Computed values

Calculations on the second transition state in the aqueous cleavage of the Si-Si bond of SiH2(OH)-SiH2BH3⁻ (a cluster model of boron-doped silicon) by OH⁻ (3 further explicit waters, etchant at 1 mol/L, associative path; at this point: Si-Si breaks) with ωB97M-V/SMD//B3LYP-D4 (remark: continuum solvation is poor at so high a charge) yield a Wiberg index of the scissile Si–Si bond to the leaving group of 0.39, an IAO net charge q(Si) of the central atom of 1.20 e and an IAO charge on the leaving Si of -0.18 e. Calculations on the first transition state in the aqueous cleavage of the Si-Si bond of SiH(OH)2-SiH3 (a cluster model of silicon) by water (3 further explicit waters, in pure water, direct path with no adduct; at this point: Si-O forms, Si-Si breaks and H transfer) with ωB97M-V/SMD//B3LYP-D4 yield a Wiberg index of the scissile Si–Si bond to the leaving group of 0.31, an IAO net charge q(Si) of the central atom of 1.57 e, an IAO charge on the leaving Si of -0.23 e and a Wiberg bond index (WBI) for the incipient Si–O bond of 0.64. With ωB97M-V/SMD//B3LYP-D4, we obtain for aqueous SiH2-SiH2 in the ring SiH2(SiH2)3 (before any attack on the bond shown by the dash) a Wiberg index of the scissile Si–Si bond to the leaving group of 1, an IAO net charge q(Si) of the central atom of 0.22 e, an IAO charge on the leaving Si of 0.22 e, a highest occupied MO energy of -9.151 eV and an E(LUMO) (may correspond to a diffuse state) of 0.766 eV. Calculations on the intermediate in the aqueous oxidation of the Si-Si bond of Si(SiH3)F2-SiH3 (a cluster model of silicon) by H2O2 with NH3 (3 further explicit waters, etchant at 1 mol/L, its parts already together, multistep oxidation; at this point: adduct) with ωB97M-V/SMD//B3LYP-D4 yield a Wiberg index of the scissile Si–Si bond to the leaving group of 0.89, an IAO net charge q(Si) of the central atom of 1.19 e, an IAO charge on the leaving Si of 0.29 e and a Wiberg index of the Si–O bond just formed of 0.48. Calculations on the first transition state in the aqueous oxidation of the Si-Si bond of SiH(SiH3)F-SiH3 (a cluster model of silicon) by H2O2 (3 further explicit waters, etchant at 1 mol/L, multistep oxidation; at this point: Si-O forms and H transfer) with ωB97M-V/SMD//B3LYP-D4 yield a Wiberg index of the scissile Si–Si bond to the leaving group of 0.96, an IAO net charge q(Si) of the central atom of 0.74 e, an IAO charge on the leaving Si of 0.35 e and a Wiberg bond index (WBI) for the incipient Si–O bond of 0.36. With ωB97M-V/SMD//B3LYP-D4, we obtain for the second transition state in the aqueous cleavage of the Si-Si bond of SiF-Si across the dimer of a nine-atom cage cut from Si(100) and capped with H (a cluster model of silicon) by HF (3 further explicit waters, etchant at 1 mol/L, associative path; at this point: Si-Si breaks) a Wiberg index of the scissile Si–Si bond to the leaving group of 0.18, an IAO net charge q(Si) of the central atom of 1.10 e and an IAO charge on the leaving Si of -0.43 e. Calculations on the second transition state in the aqueous cleavage of the Si-Si bond of Si(OSiH3)3-SiH3 (a cluster model of silicon under its native oxide) by F⁻ (3 further explicit waters, etchant at 1 mol/L, associative path; at this point: Si-Si breaks) with ωB97M-V/SMD//B3LYP-D4 yield a Wiberg index of the scissile Si–Si bond to the leaving group of 0.24, an IAO net charge q(Si) of the central atom of 1.88 e and an IAO charge on the leaving Si of -0.22 e. With ωB97M-V/SMD//B3LYP-D4, we obtain for the first transition state in the aqueous cleavage of the Si-Si bond of SiH2(OH)-SiH3 (a cluster model of silicon) by HF2⁻ (3 further explicit waters, etchant at 1 mol/L, associative path; at this point: Si-F forms) a Wiberg index of the scissile Si–Si bond to the leaving group of 0.96, an IAO net charge q(Si) of the central atom of 0.89 e, an IAO charge on the leaving Si of 0.35 e and a Wiberg bond index (WBI) for the incipient Si–F bond of 0.16. Calculations on the intermediate in the aqueous cleavage of the Si-Si bond of Si(SiH3)2(OH)-SiH3 (a cluster model of silicon) by HF with acetic acid (3 further explicit waters, etchant at 1 mol/L, its parts already together, associative path; at this point: adduct) with ωB97M-V/SMD//B3LYP-D4 yield a Wiberg index of the scissile Si–Si bond to the leaving group of 0.79, an IAO net charge q(Si) of the central atom of 0.76 e, an IAO charge on the leaving Si of 0.15 e and a Wiberg index of the Si–F bond just formed of 0.34. Calculations on the first transition state in the aqueous oxidation of the Si-Si bond of SiH2(OH)-SiH3 (a cluster model of silicon) by peracetic acid (3 further explicit waters, etchant at 1 mol/L, multistep oxidation; at this point: Si-O forms and 2 H transfers) with ωB97M-V/SMD//B3LYP-D4 yield a Wiberg index of the scissile Si–Si bond to the leaving group of 0.95, an IAO net charge q(Si) of the central atom of 0.85 e, an IAO charge on the leaving Si of 0.33 e and a Wiberg bond index (WBI) for the incipient Si–O bond of 0.36. Calculations on the first transition state in the aqueous cleavage of the Si-Si bond of Si(SiH3)(PH2)(OH)-SiH3 (a cluster model of silicon with phosphorus) by OH⁻ (3 further explicit waters, etchant at 1 mol/L, associative path; at this point: Si-O forms) with ωB97M-V/SMD//B3LYP-D4 yield a Wiberg index of the scissile Si–Si bond to the leaving group of 0.94, an IAO net charge q(Si) of the central atom of 0.72 e, an IAO charge on the leaving Si of 0.36 e and a Wiberg bond index (WBI) for the incipient Si–O bond of 0.16. With ωB97M-V/SMD//B3LYP-D4, we obtain for the second transition state in the aqueous cleavage of the Si-Si bond of Si(SiH3)2(OH)-SiH3 (a cluster model of silicon) by water (3 further explicit waters, in pure water, associative path; at this point: Si-Si breaks and 2 H transfers) a Wiberg index of the scissile Si–Si bond to the leaving group of 0.08, an IAO net charge q(Si) of the central atom of 1.05 e and an IAO charge on the leaving Si of -0.26 e. Calculations on the intermediate in the aqueous cleavage of the Si-Si bond of Si(SiH3)F2-SiH3 (a cluster model of silicon) by water (helped by NH3) (3 further explicit waters, etchant at 1 mol/L, associative path; at this point: adduct) with ωB97M-V/SMD//B3LYP-D4 yield a Wiberg index of the scissile Si–Si bond to the leaving group of 0.92, an IAO net charge q(Si) of the central atom of 1.16 e, an IAO charge on the leaving Si of 0.32 e and a Wiberg index of the Si–O bond just formed of 0.68. Calculations on the intermediate in the aqueous oxidation of the Si-Si bond of Si(GeH3)(SiH3)(OH)-SiH3 (a cluster model of SiGe) by HO2⁻ (3 further explicit waters, etchant at 1 mol/L, multistep oxidation; at this point: adduct) with ωB97M-V/SMD//B3LYP-D4 yield a Wiberg index of the scissile Si–Si bond to the leaving group of 0.91, an IAO net charge q(Si) of the central atom of 0.83 e and an IAO charge on the leaving Si of 0.32 e. With ωB97M-V/SMD//B3LYP-D4, we obtain for the second transition state in the aqueous cleavage of the Si-Si bond of Si(NH2)3-SiH3 (a cluster model of silicon-rich nitride) by HF (3 further explicit waters, etchant at 1 mol/L, associative path; at this point: 2 H transfers) a Wiberg index of the scissile Si–Si bond to the leaving group of 0.88, an IAO net charge q(Si) of the central atom of 1.39 e and an IAO charge on the leaving Si of 0.27 e. Calculations on the aqueous species SiHF$_2$–SiH$_3$ (before any attack on the bond shown by the dash) with ωB97M-V/SMD//B3LYP-D4 yield a Wiberg index of the scissile Si–Si bond to the leaving group of 0.95, an IAO net charge q(Si) of the central atom of 1.35 e, an IAO charge on the leaving Si of 0.35 e, a highest occupied MO energy of -10.514 eV and an E(LUMO) (may correspond to a diffuse state) of 1.002 eV.